hydrogen-terminated silicon (100)-(2×1) with one hydrogen atom at each end of every dimer, band of the C-H stretch of CH2 bonded to C and N (the lower in wavenumber of 2 such; one mode per cell) at the reacting site after the step Si-H* + Hf(NEtMe)4 → Si-NEtMe* + HfH(NEtMe)3, cell covering 1.2 square nanometres by rev-vdW-DF2 (remark: not checked against measurements; the product may have lower forms) -> infrared intensity (per cell, field normal to the surface) 0.2 km/mol
second intermediate along the pathway by which H3PO4 breaks the Si–O bond of Si(OSiH3)(OH)2-OSiH3 (a cluster representing SiO2) in water, 3 further explicit waters, etchant at 1 mol/L, associative path; at this point: adduct by B3LYP-D4/C-PCM -> Si-O distance (bond to the leaving group) 1.910 Å
amorphous In2O3, O atom (neighbours In at 2.06 Å (which has 5 O), In at 2.17 Å (5 O), In at 2.23 Å (5 O), In at 2.45 Å (6 O)), defect-free, quenched sample 2, 1 eV broadening, energy scale calibrated to ZnO's measured peak by LAK with a full core hole on r2SCAN geometries (remark: not checked against measurements; a learned potential made the glass) -> peak cross-section of the O K-edge absorption (1st of 3 peaks) 0.92 Mb, peak cross-section of the O K-edge absorption (2nd of 3 peaks) 1.06 Mb, peak cross-section of the O K-edge absorption (3rd of 3 peaks) 0.35 Mb
amorphous 2:1:2 indium-gallium-zinc oxide, O atom (of those within 4 Å) whose 1s level changes most at an O vacancy (charge +2) by r2SCAN with a full core hole (remark: such values missed their lab check; a learned potential made the glass; some sites include a lasting rearrangement of the glass) -> shift of the centroid of the O K-edge absorption (relative to the same atom without the defect, mean over 16 sites) -0.05 eV, shift of the centroid of the O K-edge absorption (relative to the same atom without the defect, lowest of 16 sites) -0.65 eV, shift of the centroid of the O K-edge absorption (relative to the same atom without the defect, highest of 16 sites) 0.28 eV, scatter (1σ) of the shift of the centroid of the O K-edge absorption (over 16 sites) 0.24 eV
amorphous WO3 with 4.1 OH/nm² (model of the native oxide on W), inhibitor layer of butylphosphonic acid (bound by BuPO3H2 + OH* → PC4H10O3* + H2O), cell footprint 1.46 nm² by HSE06-D3(BJ)//r2SCAN+rVV10 (remark: r2SCAN+rVV10 missed its lab check on layers' densities and losses; one more molecule would fit; one patch of a glass that a learned potential made) -> saturation coverage (until sites run out or further molecules gain over 0.6 eV less than the first) 2.0 molecules per nm²
stack of MoS2, WS2 and WS2 (bottom to top) in AbA BcB CbC stacking, stacking sequence read from the bottom up, capital letters denote anions, lattice-matched by strain by rev-vdW-DF2 (remark: not checked against measurements) -> valence band maximum relative to the vacuum above -5.464 eV, conduction band minimum relative to the vacuum above -4.457 eV
the gas-phase reaction Sc(OiPr)3 → Sc(OH)(OiPr)2 + propene by transition-state theory on ωB97M(2)//PBE0-D3(BJ) (remark: not checked against measurements) -> log10 of the high-pressure rate constant in s⁻¹ (200 °C) -17.7, log10 of the high-pressure rate constant in s⁻¹ (300 °C) -12.3, log10 of the high-pressure rate constant in s⁻¹ (400 °C) -8.5
orthorhombic TaPd2 [Immm, #71], (110) surface orientation, [1-10] transport direction, no grain boundaries, purely diffuse surface scattering by r2SCAN + a Boltzmann size-effect model (remark: not checked against measurements; its bulk resistivity comes from a calculation that missed its lab check) -> thin-film resistivity at 295 K (5 nm thick) 21.8 μΩ cm, thin-film resistivity at 295 K (10 nm thick) 17.2 μΩ cm, thin-film resistivity at 295 K (20 nm thick) 14.8 μΩ cm
N on O's site in amorphous InGaZnO4 of low density (5.53 g/cm³), at an O site originally bonded to Ga at 1.88 Å, Zn at 1.96 Å, Zn at 2.03 Å, Zn at 2.12 Å, Fermi level at the conduction band minimum, against ½N2 and ½O2 by HSE06 (relaxed in HSE06) (remark: a learned potential made the glass; not checked against measurements, and a related check on crystals missed; one site in one model) -> formation energy (charge -1) 3.46 eV
gas-phase dissociation PH2(SMe) → PH2 + SMe by ωB97M-V//ωB97X-D3(BJ) (remark: not checked against measurements) -> bond dissociation energy at 0 K 2.75 eV
baddeleyite-type HfO2, complex formed by a native O interstitial and Si incorporated on the Hf sublattice, charge -1, spin 1/2, about C1 symmetry, nucleus: Hf with 7 O at 2.06 to 2.20 Å, 2.14 Å from the atom with the most spin by HSE06 (remark: this charge is never the stable one; the isotropic part lacks core polarization) -> principal ¹⁷⁷Hf hyperfine value (smallest in size) -7.33 MHz, principal ¹⁷⁷Hf hyperfine value (middle in size) -8.97 MHz, principal ¹⁷⁷Hf hyperfine value (largest in size) -10.0 MHz
cubic BP by r2SCAN + 3- and 4-phonon and isotope scattering (remark: not checked against measurements) -> mean phonon scattering rate at 300 K (1.5 THz) 2.1 ns⁻¹, mean phonon scattering rate at 300 K (2 THz) 4.1 ns⁻¹, mean phonon scattering rate at 300 K (3 THz) 7.1 ns⁻¹, mean phonon scattering rate at 300 K (4 THz) 6.6 ns⁻¹, mean phonon scattering rate at 300 K (6 THz) 15 ns⁻¹, mean phonon scattering rate at 300 K (8 THz) 37 ns⁻¹
RuAl [Pm-3m], Ag migration by the vacancy mechanism, on Ru's site, paired with a vacancy of Ru, rich limits set by the pure elements or spontaneous vacancies, ignoring other compounds by r²SCAN (remark: this method missed its lab check; an upper bound; diffusion in real samples may be far faster) -> activation energy of diffusion with equilibrium vacancies (Ru-rich) 3.90 eV, activation energy of diffusion with equilibrium vacancies (Al-rich) 2.48 eV
the reaction C2H2* → CHC* + H* on N/Ti-terminated TiN(100) by harmonic transition-state theory on rev-vdW-DF2 (remark: this method missed its lab check on barriers) -> log10 of the forward rate constant in s⁻¹ (200 °C) 4.5, log10 of the forward rate constant in s⁻¹ (300 °C) 6.2, log10 of the forward rate constant in s⁻¹ (400 °C) 7.5, log10 of the backward rate constant in s⁻¹ (300 °C, per site at unit coverages) 7.7, log10 of the reaction probability per collision from the gas (300 °C) -4.8
isolated neutral He–W atom pair, collision treated classically, repulsive wall only, lowest state found, as a function of relative translational energy by scalar-relativistic Hartree-Fock (remark: not checked against measurements) -> momentum-transfer cross section (at 100 eV) 1.77 Å², momentum-transfer cross section (at 300 eV) 0.911 Å², momentum-transfer cross section (at 1000 eV) 0.389 Å², momentum-transfer cross section (at 3000 eV) 0.156 Å²
pristine hexagonal La2O3(0001), C atom (in C2H6N; bonded to 3 H and N) of the adsorbed product of the step SiMe3(NMe2) → SiMe3* + NMe2*, adsorbed at a surface density of 0.83 × 10¹⁴ per cm² by PBEsol ΔSCF on r2SCAN+rVV10 geometries (remark: its lab check passed, but had no case like this; the product may have lower forms; a little less sure, as it converged slowly) -> core-level C 1s binding energy (from the vacuum level of the adsorbate-free surface, calibrated to one measured line) 289.69 eV
cubic Mo [Im-3m, #229], kink in the [1-11]-oriented step on the (110) surface, non-reconstructed (13 11 -4) vicinal model, 9.0 Å between kinks, 9.2 Å terraces, Mo site with CN = 7 for r_cut = 3.25 Å by PBEsol -> outward displacement from the bulk site (normal to the vicinal surface) -0.24 Å, mean change in its bond lengths from the bulk -4.5 %, centre of its occupied d states (relative to the Fermi level) -2.11 eV
gaseous SiH2BrI, name: bromoiodosilane by ωB97M-V//ωB97X-D3(BJ) -> vertical ionization energy 9.87 eV, adiabatic ionization energy 9.65 eV
orthorhombic PtSi [Pnma, #62], free-standing (010) slab, 0.9 nm thick,, 5 monolayers by r²SCAN -> density of states at the Fermi level 0.274 states/(eV atom)
α-cristobalite SiO2(101) surface with 4.9 single silanol groups per nm², surface O atom (bonded to H and Si, and to Hf of the adsorbate; level with the adsorbate-free surface's top heavy atom) beside the adsorbed product of the step Hf-O-H* + Zr(NMe2)4 → Hf-O-Zr(NMe2)3* + HNMe2 (earlier: HfCl4 binds at O-H and loses Cl as HCl, then H2O replaces the grafted group's Cl with OH, releasing HCl (three times)), adsorbed at a surface density of 0.61 × 10¹⁴ per cm² by PBEsol ΔSCF on r2SCAN+rVV10 geometries (remark: its lab check passed, but had no case like this; the product may have lower forms) -> core-level O 1s binding energy (from the vacuum level of the adsorbate-free surface, calibrated to one measured line) 539.31 eV, core-level O 1s binding-energy shift (relative to the substrate's own line) 1.37 eV
Ru(CH2CHCHCH2) adsorbed on Ru(10-15) by r2SCAN+rVV10//rev-vdW-DF2 (remark: the same calculation in rev-vdW-DF2 missed its lab check) -> formation energy (against Ru(s), CH4(g) and H2(g)) 2.33 eV
Cl_i defect in amorphous In-Ga oxide, cation ratio In:Ga = 2:1, form at this site for q = -1: chloride ion, bonds: Cl–In 2.44 Å and Cl–In 2.74 Å, E_C − E_F = 0 eV, reference: ½Cl2 by DD-PBE0 (remark: a learned potential made the glass; not checked against measurements; one site in one model; includes a lasting rearrangement of the glass) -> formation energy (charge -1) -1.12 eV
single O2 molecule in an interstitial position in amorphous Ga2O3, void-adjacent site where it sits as triplet O2 in charge state 0, neither O bonded to a metal by HSE06 (remark: a learned potential made the glass; not checked against measurements, and a related check on crystals missed; one site in one model) -> transition level below conduction band (0/-2) 0.93 eV, transition level below conduction band (0/-1) 0.87 eV, transition level below conduction band (-1/-2) 0.98 eV
amorphous In-Ga-Zn oxide (In:Ga:Zn = 3:1:1), Zn atom (bonded to 4 O at 1.92 to 2.03 Å), defect-free, quenched sample 3 by HSE06 on r2SCAN geometries (remark: such values missed their lab check; a learned potential made the glass; the sign means little, as η is near 1) -> quadrupole coupling C_Q of ⁶⁷Zn -12.2 MHz